First-principles data

fcc Cu Σ13 (320)[001] symmetric tilt grain boundary containing Sb, substituting for Cu 1.7 Å from the boundary plane, one solute atom per 0.69 nm² | r2SCAN (remark: this method missed its lab check) | segregation energy from a substitutional site in bulk Cu (negative if bound) -0.52 eV
Ti at the Cu/rock-salt TaN coincidence interface (Cu(111) ∥ TaN(111), Ta-terminated), one solute atom per 0.72 nm², matched at 13:9 surface cells, rotated by 13.9°, TaN strained by -2.3% and -2.3% | RPBE (remark: not checked against measurements; an idealized interface, with no sites tried inside the TaN; the partner has distorted) | segregation energy from a substitutional site in bulk Cu (negative if bound) (most stable site) -0.44 eV
V at the coincidence interface of Cu(111) with Ti-terminated TiN(111), one solute atom per 0.66 nm², matched at 4:3 surface cells, rotated by 30°, TiN strained by -2.4% and -2.4% | PBEsol (remark: not checked against measurements; an idealized interface, with no sites tried inside the TiN) | segregation energy from a substitutional site in bulk Cu (negative if bound) (most stable site) -0.42 eV